crystal & system & theory & remark & result \\
\hline
magnesium monoxide (MgO) & B-H pair (B$_{Mg}$–H$_{i}$), charge 0, atom: O with 5 Mg at 1.95 to 2.07 Å, 2.1 Å from the defect & r2SCAN meta-GGA & - & O Bader charge q (ground state) -1.63 e; change in O Bader charge relative to the perfect crystal 0.04 e \\
amorphous SiO2 with 4.1 OH per nm² & surface Si atom (bonded to 4 O; 1.7 Å below the surface's top heavy atom; one of 7 alike) & HSE06 ΔSCF on r2SCAN+rVV10 geometries & its lab check passed, but had no case like this; one small patch, and a learned potential made the glass; the surface is metastable, as it has a lower form & Si 2p3/2 core ionization energy (vacuum-level reference, calibrated using one measured peak) 108.93 eV; ΔE$_B$(Si 2p3/2) relative to the substrate line 0.02 eV \\
vapor-phase conversion of Ru(CH$_2$CHCH$_2$)$_2$ into RuH(CH$_2$CHCH$_2$)$_2$(SiHCl$_2$) via SiH$_2$Cl$_2$ oxidative addition & - & ωB97X-D3(BJ) & - & Si···H distance for the cleaved bond in the product 2.28 Å; Mayer bond order of the broken Si-H bond in the product 0.10; distance between the newly bonded Ru and Si atoms in the product 2.28 Å; Mayer bond order of the product's new ruthenium–silicon bond 0.90; distance between the newly bonded Ru and H atoms in the product 1.54 Å; Mayer bond order of the product's new ruthenium–hydrogen bond 0.86 \\
Si$_{0.5}$Ge$_{0.5}$(100)-(2×1), initially with one H on each dimer atom, in which 1.6 H per nm² have been swapped for Br & 1.23 nm² cell & r2SCAN+rVV10 & from a provisional projection; one random arrangement of the alloy & Br-Si ICOHP (avg.), added Br attached to 1 Si -6.15 eV; ⟨ICOBI⟩(Br–Si), added Br, CN_Si = 1 0.90 \\